Simulation summary

Formula, Space group, System, Theory, Remark, Result
reaction O2* → 2 O* on Ir(111) precovered with 1.2 (MeCp) per nm², -, surface cell area 1.61 nm², RPBE//rev-vdW-DF2, any barrier to entering the layer is left out, transition-state energy relative to the gas-phase reactant -0.82 eV
glassy Ta2O5, -, "reaction Ta-O + NH3 → Ta-NH2 + H-O of one molecule with one Ta-O bond, molecular precursor state at one 110° Ta–O–Ta bridge selected for a low transition state, bond to be broken 2.04 Å, 6 O on the attacked Ta, 2 Ta on the leaving O", r²SCAN+rVV10, a learned potential made the glass; other bonds change too, Bader charge on Ta at the site of attack 2.98 e; net atomic charge of the leaving O from Bader analysis -1.17 e; Bader charge of the nitrogen from the molecule -1.28 e; AIM charge on the hydrogen atom being transferred 0.42 e
aluminum-doped Si3Ge (P-4m2) containing 1.9×10²⁰ cm⁻³ of substitutional Al_Ge (1.56% of that sublattice), -, "ordered alloy, neutral dopants in a periodic supercell, undoped r2SCAN lattice parameters, without SOC", LAK on r²SCAN geometries, the same calculation in HSE06 missed its lab check, hole optical effective mass along c from the rigid bands of the pristine host at equal carrier density 0.326 m_e; optical effective mass perpendicular to the c axis of the undoped host in the rigid-band approximation at the same hole concentration 0.330 m_e
gas-phase reaction SiHBr3 → SiHBr2 + Br, -, -, CCSD(T)//PBE0-D3(BJ), -, enthalpy of bond dissociation at 298 K 377.4 kJ/mol
"Gd–Ge co-doped polar o-phase ZrO2 (Pca2_1) with Gd on 6.25% and Ge on 3.12% of cation sites, compensated by vacancies on 1.56% of O sites", -, "unstressed, one Zr29Gd2GeO63 SQS, uniform polarization inversion, polar → tetragonal → reversed polar", r2SCAN, the same calculation in r2SCAN+rVV10 missed its lab check; probably an upper bound; real films switch at far lower fields, "ideal coercive field from the steepest point of the switching energy profile, forward 7.7 MV/cm; intrinsic E_c from the steepest slope of the path (backward) 4.8 MV/cm"
gas-phase reaction Ge(NEtMe)2 → GeH(NEtMe) + MeN=CHMe, -, -, ωB97M-V//PBE0-D3(BJ), not checked against measurements, enthalpy of activation at 298 K (one step) 152.4 kJ/mol; Gibbs free energy of activation at 298 K and 1 bar (one step) 149 kJ/mol; Gibbs free energy of activation at 500 K and 1 bar (one step) 147 kJ/mol; Gibbs free energy of activation at 700 K and 1 bar (one step) 145 kJ/mol
α-Si3N4, P31c, interstitial Au, HSE06, a lower state may be missing; a further charge may be stable; this method missed its lab check, q_max (stable charge states) 1 e
"lanthanum-doped Hf0.5Zr0.5O2 in the polar Pca2_1 phase, La on 6.25% of cation sites with compensating V_O on 1.56% of O sites", -, "epitaxially strained to the (001) plane of the polar phase at -2% biaxial strain, in its own lowest-energy orientation, single Hf15Zr15La2O63 SQS", HSE06 on r²SCAN+rVV10 geometries, not checked against measurements, energy relative to the polar orthorhombic Pca2_1 film -26.9 meV per formula unit
aqueous Si-Si cleavage reaction between HCl and the Si(SiH3)(OH)2-SiH3 cluster model of silicon, -, "direct reaction with 1 M pre-associated etchant without forming an adduct, 3 extra explicit solvent waters", ωB97M-V/SMD//B3LYP-D4, this method missed its lab check, maximum Gibbs energy rise from the reactants or any minimum to a later transition state at 25 °C 106.4 kJ/mol; base-10 logarithm of the per-bond Eyring rate in s⁻¹ at 25 °C and a pre-associated etchant concentration of 1 mol L⁻¹ -5.9
isolated neutral Ne–Cs atom pair, -, "lowest-lying state found, measured from the free-atom dissociation limit", scalar-relativistic CCSD(T), not checked against measurements; the basis may hold a barely bound electron too tightly, pair interaction energy at an interatomic distance of 0.35 Å 2783.9 eV
N on O's site in amorphous In-Ga oxide (In:Ga = 2:1), -, "at an O site originally bonded to Ga at 1.83 Å, In at 2.03 Å, In at 2.11 Å", DD-PBE0, "a learned potential made the glass; not checked against measurements, and a related check on crystals missed; a single hole may be bound too weakly; one site in one model", effective correlation energy U 0.11 eV
an isolated pair of neutral Be and Mn atoms, -, "lowest electronic state found, relative to the separate atoms", scalar-relativistic CCSD(T), not checked against measurements, pair interaction energy at an interatomic distance of 0.1 Å 7330.9 eV; pair interaction energy at an interatomic distance of 0.125 Å 5145.8 eV; pair interaction energy at an interatomic distance of 0.15 Å 3790.6 eV; pair interaction energy at an interatomic distance of 0.2 Å 2224.6 eV; pair interaction energy at an interatomic distance of 0.25 Å 1386.1 eV; pair interaction energy at an interatomic distance of 0.3 Å 905.2 eV
bare W(110) slab, -, "intact adsorbed EtCOOH, areal coverage of 0.88 per square nanometer", r²SCAN on r²SCAN+rVV10 geometries, -, work function with the adsorbate present 4.18 eV
reactant complex of the gas-phase ligand exchange Ir(CH2CHCHCH2)Cp + AlH3 → IrH(CH2CHCHCH2) + AlH2Cp, -, S = 0, ωB97X-D3(BJ), -, entropy relative to the separated reactants at 298 K and 1 bar -158.5 J/(mol K); length of the extra iridium-aluminum bond connecting the two reaction partners 2.68 Å; MBO(Ir–Al) for the additional bond between reactants 1 and 2 0.41; Hirshfeld group charge Q of the atoms originating from the first reactant 0.41 e
gaseous GeMe3Et, -, name: ethyltrimethylgermane, ωB97M-V without VV10//ωB97X-D3(BJ), not checked against measurements, "α_iso (static, electronic) 14.1 Å^3"
wurtzite GaN, P63mc, "K on Ga's site, net spin 1 μB at charge -1 and 0 μB at charge -2", HISS, "from an extrapolated curve; such barriers missed their lab check, and real ones can be far lower", "classical hole trapping barrier from configuration-coordinate potential energy curves, defect charge -2 before capture 0.71 eV"